Computed values

With HSE06 (partly with r²SCAN force constants) + T-matrix and Boltzmann transport, we obtain for a Ta-for-Si substitution in 4H-silicon carbide (No. 186) (4H polytype, quasi-cubic (k) Si site, charge +1, no free-carrier scattering, 1e20 defects/cm³, 300 K, relaxation-time approximation) (remark: the same calculation in r2SCAN missed its lab check on dopants that give free carriers; the defect's scattering is probably a little low; from a small supercell, whose images affect the defect strongly) a frequency below which phonons carry 50% of the heat of 5.6 THz and a phonon mean free path ℓ at which the normalised accumulated κ is 50% of 110 nm.